Computed values

| Formula | Symmetry | System | Method | Result |
|---|---|---|---|---|
| Fe$_{11}$Si$_{5}$ | Pm-3m | (110)-oriented surface | the study of adsorption in BEEF-vdW (on RPBE's structures) | spread of the adsorption energy of O over BEEF-vdW's ensemble 0.25 eV |
| Fe2Co5 | C2/m | (20-3) surface | the study of adsorption in BEEF-vdW (on RPBE's structures) | spread of the adsorption energy of O over BEEF-vdW's ensemble 0.21 eV |
| Ti$_{6}$CN$_{2}$ | P4$_{2}$/mnm | (110)-oriented surface | the study of adsorption in BEEF-vdW (on RPBE's structures) | spread of the adsorption energy of O over BEEF-vdW's ensemble 0.27 eV |
| moncheite (platinum ditelluride) | - | (0001)-oriented surface | the study of adsorption in BEEF-vdW (on RPBE's structures) | spread of the adsorption energy of O over BEEF-vdW's ensemble 0.07 eV; spread of the adsorption energy of OOH over BEEF-vdW's ensemble 0.32 eV; spread of the adsorption energy of O less that of OOH over BEEF-vdW's ensemble 0.26 eV |
| SrGe2 | P-3m1 | (01-11) surface | the study of adsorption in BEEF-vdW (on RPBE's structures) | spread of the adsorption energy of O over BEEF-vdW's ensemble 0.31 eV; spread of the adsorption energy of OOH over BEEF-vdW's ensemble 0.40 eV; spread of the adsorption energy of O less that of OOH over BEEF-vdW's ensemble 0.19 eV |
| Co$_{4}$Fe$_{5}$ | I4/mmm | (110)-oriented surface | the study of adsorption in BEEF-vdW (on RPBE's structures) | spread of the adsorption energy of O over BEEF-vdW's ensemble 0.21 eV |
| Co2AlB2 | Cmmm | (111) surface | the study of adsorption in BEEF-vdW (on RPBE's structures) | spread of the adsorption energy of O over BEEF-vdW's ensemble 0.29 eV |
| ZrMnFe | Amm2 | (001) surface | the study of adsorption in BEEF-vdW (on RPBE's structures) | spread of the adsorption energy of O over BEEF-vdW's ensemble 0.28 eV |
| Co$_{5}$Fe$_{4}$ | I4/mmm | (110)-oriented surface | the study of adsorption in BEEF-vdW (on RPBE's structures) | spread of the adsorption energy of O over BEEF-vdW's ensemble 0.21 eV |
| MnPtZn2 | Fm-3m | (110) surface, slab: large | the study of adsorption in BEEF-vdW (on RPBE's structures) | spread of the adsorption energy of O over BEEF-vdW's ensemble 0.25 eV |
| Mn4FeGe3 | P-31m | (10-12) surface, slab: large | the study of adsorption in BEEF-vdW (on RPBE's structures) | spread of the adsorption energy of O over BEEF-vdW's ensemble 0.24 eV |
| Ti$_{5}$ZrN$_{6}$ | C2/m | (131)-oriented surface | the study of adsorption in BEEF-vdW (on RPBE's structures) | spread of the adsorption energy of O over BEEF-vdW's ensemble 0.38 eV |
| SnAlCo$_{2}$ | Fm-3m | (110)-oriented surface | the study of adsorption in BEEF-vdW (on RPBE's structures) | spread of the adsorption energy of O over BEEF-vdW's ensemble 0.31 eV |
| MoScO$_{2}$ | P2/c | (001)-oriented surface | the study of adsorption in BEEF-vdW (on RPBE's structures) | spread of the adsorption energy of O over BEEF-vdW's ensemble 0.44 eV; spread of the adsorption energy of N over BEEF-vdW's ensemble 0.31 eV; spread of the adsorption energy of N less that of O over BEEF-vdW's ensemble 0.18 eV |
| MgZr3 | Pm-3m | (100) surface | the study of adsorption in BEEF-vdW (on RPBE's structures) | spread of the adsorption energy of O over BEEF-vdW's ensemble 0.33 eV |
| Zr2AlN | P63/mmc | (0001) surface, slab: large | the study of adsorption in BEEF-vdW (on RPBE's structures) | spread of the adsorption energy of O over BEEF-vdW's ensemble 0.38 eV |
| 1T-rhodium ditelluride | - | (0001)-oriented surface | the study of adsorption in BEEF-vdW (on RPBE's structures) | spread of the adsorption energy of O over BEEF-vdW's ensemble 0.25 eV; spread of the adsorption energy of OOH over BEEF-vdW's ensemble 0.23 eV; spread of the adsorption energy of O less that of OOH over BEEF-vdW's ensemble 0.18 eV |
| Ti$_{6}$Ge$_{5}$ | Ibam | (010)-oriented surface | the study of adsorption in BEEF-vdW (on RPBE's structures) | spread of the adsorption energy of O over BEEF-vdW's ensemble 0.35 eV |
| MoW | Cmmm | (001)-oriented surface | the study of adsorption in BEEF-vdW (on RPBE's structures) | spread of the adsorption energy of O over BEEF-vdW's ensemble 0.21 eV; spread of the adsorption energy of N over BEEF-vdW's ensemble 0.19 eV; spread of the adsorption energy of N less that of O over BEEF-vdW's ensemble 0.26 eV |
| TaTiN | P4/nmm | (001)-oriented surface | the study of adsorption in BEEF-vdW (on RPBE's structures) | spread of the adsorption energy of O over BEEF-vdW's ensemble 0.35 eV; spread of the adsorption energy of OH over BEEF-vdW's ensemble 0.25 eV; spread of the adsorption energy of O less that of OH over BEEF-vdW's ensemble 0.15 eV |
| Fe$_{6}$BP | C2 | (20-1)-oriented surface | the study of adsorption in BEEF-vdW (on RPBE's structures) | spread of the adsorption energy of O over BEEF-vdW's ensemble 0.23 eV |
| Sc$_{5}$Sb$_{3}$S | P6$_{3}$/mcm | (11-22)-oriented surface | the study of adsorption in BEEF-vdW (on RPBE's structures) | spread of the adsorption energy of O over BEEF-vdW's ensemble 0.43 eV |
| B1 scandium(III) nitride | - | (100)-oriented surface | the study of adsorption in BEEF-vdW (on RPBE's structures) | spread of the adsorption energy of O over BEEF-vdW's ensemble 0.14 eV |
| Ga$_{2}$Mn | P4/mmm | (001)-oriented surface | the study of adsorption in BEEF-vdW (on RPBE's structures) | spread of the adsorption energy of O over BEEF-vdW's ensemble 0.14 eV; spread of the adsorption energy of N over BEEF-vdW's ensemble 0.25 eV; spread of the adsorption energy of N less that of O over BEEF-vdW's ensemble 0.20 eV |